DFT results

Calculations on heavily doped Ge (Fd-3m) with In substituting for 1.56% of the host atoms (6.8×10²⁰ cm⁻³) (periodic array of neutral dopants, at the undoped r2SCAN lattice, no spin-orbit coupling, conduction band edge taken at L) with TASK on r2SCAN geometries (remark: not checked against measurements) yield a Fermi level penetration into the valence band (rigid bands of the pure host, same hole density) of 0.361 eV and a N(EF) of the undoped host with rigid bands at the same hole concentration of 3.1e+21 per eV per cm³.

With DFT (r2SCAN), we obtain for heavily doped InP (F-43m) with 1.56% substitution of P by C ([C] = 3.1×10²⁰ cm⁻³) (periodic array of neutral dopants, at the undoped r2SCAN+rVV10 lattice, no spin-orbit coupling) (remark: not checked against measurements) an EV − EF of 0.109 eV and a distance of the Fermi level below the bottom of the conduction band of 1.135 eV.

Calculations on heavily doped InAs (F-43m) with 1.56% substitution of In by Be ([Be] = 2.8×10²⁰ cm⁻³) (periodic array of neutral dopants, at the undoped r2SCAN+rVV10 lattice, no spin-orbit coupling) with TASK on r2SCAN geometries (remark: not checked against measurements) yield a valence band maximum relative to the Fermi level in the undoped crystal with the same hole density and a uniform neutralising background of 0.119 eV.

Calculations on heavily doped SiGe (F-43m) with 3.12% substitution of Ge by B ([B] = 7.3×10²⁰ cm⁻³) (ordered alloy, periodic array of neutral dopants, at the undoped r2SCAN lattice, no spin-orbit coupling) with HSE06 on r2SCAN geometries (remark: not checked against measurements) yield an EV − EF of 0.289 eV and a distance of the Fermi level below the bottom of the conduction band of 1.339 eV.

Calculations on heavily In-doped 4H-SiC (P6_3mc) with 2.08% substitution on the Si sublattice (1.0×10²¹ cm⁻³) (periodic array of neutral dopants, site beside 4 C (hexagonal), at the undoped r2SCAN lattice, site symmetry 3m, no spin-orbit coupling) with DFT (r2SCAN) (remark: not checked against measurements; another form is close in energy, and other methods may prefer it) yield a valence band maximum relative to the Fermi level in the undoped crystal with the same hole density and a uniform neutralising background of 0.162 eV.

With DFT (r2SCAN), we obtain for heavily doped InAs (F-43m) with 3.7% substitution of In by Cd ([Cd] = 6.6×10²⁰ cm⁻³) (periodic array of neutral dopants, at the undoped r2SCAN+rVV10 lattice, no spin-orbit coupling) (remark: not checked against measurements) an EV − EF of 0.200 eV and a distance of the Fermi level below the bottom of the conduction band of 0.316 eV.

Calculations on crystalline InAs (F-43m) containing 6.25 Be_In impurities per hundred In sites (1.1×10²¹ cm⁻³) (periodic array of neutral dopants, at the undoped r2SCAN+rVV10 lattice, no spin-orbit coupling) with TASK on r2SCAN geometries (remark: not checked against measurements) yield a Fermi level penetration into the valence band (rigid bands of the pure host, same hole density) of 0.292 eV and a N(EF) of the undoped host with rigid bands at the same hole concentration of 6.1e+21 per eV per cm³.

Calculations on heavily doped InP (F-43m) with 3.7% substitution of P by C ([C] = 7.3×10²⁰ cm⁻³) (periodic array of neutral dopants, at the undoped r2SCAN+rVV10 lattice, no spin-orbit coupling) with HSE06 on r2SCAN geometries (remark: not checked against measurements) yield an EV − EF of 0.202 eV and a distance of the Fermi level below the bottom of the conduction band of 1.446 eV.

With TASK on r2SCAN geometries, we obtain for 3C-SiC (F-43m) with B on 0.926% of the Si sites (4.5×10²⁰ cm⁻³) (periodic array of neutral dopants, at the undoped r2SCAN lattice, no spin-orbit coupling) (remark: not checked against measurements) an EV − EF of 0.061 eV and a distance of the Fermi level below the bottom of the conduction band of 2.016 eV.

Calculations on 2H-WS2 (P63/mmc) with N on 1.56% of the S sites (5.7×10²⁰ cm⁻³) (bulk layered crystal, periodic array of neutral dopants, at the undoped r2SCAN+rVV10 lattice, no spin-orbit coupling) with r2SCAN on r2SCAN+rVV10 geometries (remark: not checked against measurements) yield a valence band maximum relative to the Fermi level in the undoped crystal with the same hole density and a uniform neutralising background of 0.356 eV.

With TASK on r2SCAN+rVV10 geometries, we obtain for tantalum-doped 2H-WSe2 (P63/mmc) at a doping level of 6.7×10²⁰ atoms/cm³ (4.17% W-site substitution) (bulk layered crystal, periodic array of neutral dopants, at the undoped r2SCAN+rVV10 lattice, no spin-orbit coupling) (remark: not checked against measurements) a Fermi level penetration into the valence band (rigid bands of the pure host, same hole density) of 0.300 eV and a N(EF) of the undoped host with rigid bands at the same hole concentration of 5.4e+21 per eV per cm³.

Calculations on GaN:Be (P6_3mc, N_Be = 6.1×10²⁰ cm⁻³, substitutional on 1.39% of the Ga sublattice) (periodic array of neutral dopants, at the undoped r2SCAN lattice, no spin-orbit coupling) with DFT (r2SCAN) (remark: not checked against measurements) yield a Fermi level penetration into the valence band (rigid bands of the pure host, same hole density) of 0.103 eV and a N(EF) of the undoped host with rigid bands at the same hole concentration of 9.5e+21 per eV per cm³.

Calculations on P-4m2 Si3Ge doped with 1.5×10²¹ cm⁻³ Al (4.17% of the Si sites) (ordered alloy, periodic array of neutral dopants, site beside 2 Si and 2 Ge, at the undoped r2SCAN lattice, site symmetry mm2, no spin-orbit coupling) with DFT (r2SCAN) (remark: not checked against measurements; another form is close in energy, and other methods may prefer it) yield a valence band maximum relative to the Fermi level in the undoped crystal with the same hole density and a uniform neutralising background of 0.428 eV.

With DFT (r2SCAN), we obtain for In-substituted Si3Ge (P-4m2, 2.08% of Si atoms replaced, dopant density 7.5×10²⁰ cm⁻³) (ordered alloy, periodic array of neutral dopants, site beside 2 Si and 2 Ge, at the undoped r2SCAN lattice, site symmetry mm2, no spin-orbit coupling) (remark: not checked against measurements; another form is close in energy, and other methods may prefer it) a valence band maximum relative to the Fermi level in the undoped crystal with the same hole density and a uniform neutralising background of 0.284 eV.

Calculations on SiC (polytype 3C, space group F-43m, dopant Ga, Si-site dopant occupancy 3.12%, concentration 1.5×10²¹ cm⁻³) (periodic array of neutral dopants, at the undoped r2SCAN lattice, no spin-orbit coupling) with DFT (r2SCAN) (remark: not checked against measurements) yield an EV − EF of 0.136 eV and a distance of the Fermi level below the bottom of the conduction band of 1.831 eV.

Calculations on heavily doped InAs (F-43m) with 3.7% substitution of In by Be ([Be] = 6.6×10²⁰ cm⁻³) (periodic array of neutral dopants, at the undoped r2SCAN+rVV10 lattice, no spin-orbit coupling) with HSE06 on r2SCAN geometries (remark: not checked against measurements) yield an EV − EF of 0.207 eV and a distance of the Fermi level below the bottom of the conduction band of 0.619 eV.

With HSE06 on r2SCAN geometries, we obtain for B-substituted 4H-SiC (P63mc, dopant concentration 7.6×10²⁰ cm⁻³, 1.56% of Si positions) (periodic array of neutral dopants, site beside 4 C (hexagonal), at the undoped r2SCAN lattice, site symmetry 3m, no spin-orbit coupling) (remark: not checked against measurements; another form is close in energy, and other methods may prefer it) an EV − EF of 0.141 eV and a distance of the Fermi level below the bottom of the conduction band of 3.198 eV.

Calculations on Si (Fd-3m) with Tl on 1.56% of the Si sites (7.7×10²⁰ cm⁻³) (periodic array of neutral dopants, at the undoped r2SCAN lattice, no spin-orbit coupling) with LAK on r2SCAN geometries (remark: not checked against measurements) yield a Fermi level penetration into the valence band (rigid bands of the pure host, same hole density) of 0.254 eV and a N(EF) of the undoped host with rigid bands at the same hole concentration of 4.8e+21 per eV per cm³.

Calculations on 2H-WS2 (P63/mmc) with V on 4.17% of the W sites (7.7×10²⁰ cm⁻³) (bulk layered crystal, periodic array of neutral dopants, at the undoped r2SCAN+rVV10 lattice, no spin-orbit coupling) with TASK on r2SCAN+rVV10 geometries (remark: not checked against measurements) yield an EV − EF of 0.402 eV and a distance of the Fermi level below the bottom of the conduction band of 1.704 eV.

With DFT (r2SCAN), we obtain for heavily doped Si (Fd-3m) with Al substituting for 0.463% of the host atoms (2.3×10²⁰ cm⁻³) (periodic array of neutral dopants, at the undoped r2SCAN lattice, no spin-orbit coupling) (remark: not checked against measurements) a Fermi level penetration into the valence band (rigid bands of the pure host, same hole density) of 0.118 eV and a N(EF) of the undoped host with rigid bands at the same hole concentration of 3e+21 per eV per cm³.

With LAK on r2SCAN geometries, we obtain for Al-substituted Si3Ge (P-4m2, 2.08% of Si atoms replaced, dopant density 7.5×10²⁰ cm⁻³) (ordered alloy, periodic array of neutral dopants, site beside 2 Si and 2 Ge, at the undoped r2SCAN lattice, site symmetry mm2, no spin-orbit coupling) (remark: not checked against measurements; another form is close in energy, and other methods may prefer it) a Fermi level penetration into the valence band (rigid bands of the pure host, same hole density) of 0.279 eV and a N(EF) of the undoped host with rigid bands at the same hole concentration of 4.5e+21 per eV per cm³.

Calculations on crystalline GaAs (F-43m) containing 6.25 Ge_As impurities per hundred As sites (1.4×10²¹ cm⁻³) (periodic array of neutral dopants, at the undoped r2SCAN lattice, no spin-orbit coupling) with DFT (r2SCAN) (remark: not checked against measurements) yield an EV − EF of 0.315 eV and a distance of the Fermi level below the bottom of the conduction band of 1.189 eV.

With HSE06 on r2SCAN geometries, we obtain for heavily doped GaAs (F-43m) with 3.12% substitution of As by Si ([Si] = 6.9×10²⁰ cm⁻³) (periodic array of neutral dopants, at the undoped r2SCAN lattice, no spin-orbit coupling) (remark: not checked against measurements) a valence band maximum relative to the Fermi level in the undoped crystal with the same hole density and a uniform neutralising background of 0.232 eV.

Calculations on heavily doped SiGe (F-43m) with 3.12% substitution of Si by In ([In] = 7.3×10²⁰ cm⁻³) (ordered alloy, periodic array of neutral dopants, at the undoped r2SCAN lattice, no spin-orbit coupling) with LAK on r2SCAN geometries (remark: not checked against measurements) yield an EV − EF of 0.257 eV and a distance of the Fermi level below the bottom of the conduction band of 1.229 eV.